| formula | space group | system | method | remark | result | measured |
|---|---|---|---|---|---|---|
| Ag3PSe4 | Pmn21 | - | derived from a search for surface states (r2SCAN) | - | fraction of the bulk semilocal band gap retained at the surface 88 % | - |
| Li2ReBr6 | C2/m, no. 12 | - | r2SCAN+rVV10 | - | maximum atomic magnetic moment μ_max 1.98 μB; saturation magnetisation μ_0M_s 0.00 T; lowest energy among non-FM spin configurations, referenced to FM -12 meV per magnetic atom | - |
| Y2CuO4 | Cmce, no. 64 | - | r²SCAN | - | average volume per atom 12.5 Å³/atom | - |
| Sr2La2O5 | Cmce, no. 64 | - | derived from HSE06, and from the study of doping limits (r2SCAN, against HSE06's band edges) | - | energy difference between the n-type and p-type doping limits 2.80 eV | - |
| Hf2AsP | P63/mmc, no. 194 | (10-10)-oriented surface | r²SCAN | on (10−10), N next to Hf, H to As and Hf | r2SCAN E_act for NH3_ads dissociation 1.11 eV; NH3 dissociation TS energy (r2SCAN) -0.201 eV | - |
| KTlSbF5 | Cmcm, no. 63 | - | HSE | - | computed energy gap 5.02 eV | - |
| quadruple perovskite CaCu3Mn4O12 | Im-3 | (503) surface | r²SCAN | may be polar | surface energy σ 1.57 J m-2 | - |
| InGa7N8 | Cm, no. 8 | - | the study of doping limits (r2SCAN, against HSE06's band edges) | - | n-type doping limit below the CBM -1.16 eV; p-type doping limit above the VBM -0.01 eV; larger of the n-type and p-type doping limits -0.01 eV | - |
| HfVIr | Cmcm | - | r²SCAN | - | ρ 14.46 g/cm³; decomposition energy (negative if stable) -8 meV/atom; cohesive energy 6.85 eV/atom; DOS at the Fermi level 0.67 per eV per atom | - |
| Pt11CuGe24 | P2/m, no. 10 | - | r²SCAN | - | bulk modulus B 124 GPa | - |
| Li2SiO3 | Cmc21 | - | G0W0 from r2SCAN | - | computed G₀W₀ quasiparticle band gap 9.03 eV | - |
| zinc-blende cobalt monoxide | - | - | r2SCAN+U | - | E_form -1.23 eV/atom | CoO (cubic, Fm-3m): formation enthalpy = -239.3 kJ/mol, or -1.24 eV/atom (298 K) |
| La8Cu7VO24 | Pm-3m, no. 221 | - | r2SCAN+U | - | maximum atomic magnetic moment μ_max 0.78 μB; saturation magnetisation μ_0M_s 0.01 T; Fermi-level spin polarization magnitude 56 % | - |
| Pb3O2Br2 | Pnma, no. 62 | - | r²SCAN | - | magnetic moment per atom 0.00 μB/atom | - |
| Ti2Ge3Si | C2221, no. 20 | Ar at an interstitial site (Ar(i)) | r²SCAN | with one Ge atom pushed out of its site | relaxation volume Ω_rel of an interstitial argon atom 40.7 Å³ | - |
| CsNdTe2 | R-3m | - | r²SCAN | - | clamped-ion permittivity ε_∞ computed with the r2SCAN functional 5.96 | - |